ZnSiO2(OH)2 (Pc)
functional: r2SCAN+D4
energy of formation: -1.9 eV per atom

calcium lead cadmium sulfide (Ca3PbCdS5) (Cm)
functional: r²SCAN
hole mass in the heaviest direction: 10.54 mₑ
holes' distance to the next band at their edge: 1.11 eV
holes' least distance to the next band, among the states near their edge: 0.96 eV
distance from the holes' edge to the other spin's: 0.00 eV

BaAg3Sb2 (C2/m)
functional: r2SCAN+rVV10
density: 7.63 g/cm³
energy above competing phases: 28 meV/atom
cohesive energy: 3.35 eV/atom
states at Fermi level: 0.22 per eV per atom

MgCdTeS (I4/mmm)
functional: r²SCAN
energy of formation: -0.8 eV per atom

MgHgSc2S4Cl2 (C2/m)
functional: HSEsol
calculated band gap: 2.9 eV

tantalum sulfide (Ta16S33) (R3m), (0001) surface
functional: r2SCAN+rVV10
surface energy: 0.1 J/m²

magnesium zinc manganese oxide (Mg9Zn8Mn8O25) (I4/mmm)
functional: r²SCAN
density: 5.28 g/cm³
energy above competing phases: 61 meV/atom
cohesive energy: 4.63 eV/atom

BaTiTeO6 (P-31c)
functional: r²SCAN
density: 4.99 g/cm³
energy above competing phases: -47 meV/atom
cohesive energy: 5.34 eV/atom

KIn3Cr2V2Cl12 (C2)
functional: r²SCAN
shear modulus: 15 GPa
Young's modulus: 39 GPa

indium chloride (InCl) (I-42m), (001) surface
functional: r2SCAN+rVV10
ionization potential: 5.2 eV

potassium tantalum nitride (KTaN2) (Cmce)
functional: r²SCAN
volume: 20 Å³ per atom

nickel platinum boride (Ni2Pt2B) (P63/mmc)
functional: r²SCAN
bulk modulus: 245 GPa

copper hafnium iodide (Cu2HfI6) (P-3)
functional: r2SCAN+rVV10
bulk modulus: 17 GPa

nickel titanium tantalum oxide (Ni8Ti7TaO24) (R3)
functional: r²SCAN
density: 5.61 g/cm³
energy above competing phases: 27 meV/atom
cohesive energy: 6.10 eV/atom
states at Fermi level: 0.32 per eV per atom

Nb6Si2O11 (R-3m)
functional: HSE
calculated least direct gap: 1.27 eV

Ti3CuC2 (P63/mmc)
functional: r²SCAN
shear modulus: 49 GPa
Young's modulus: 133 GPa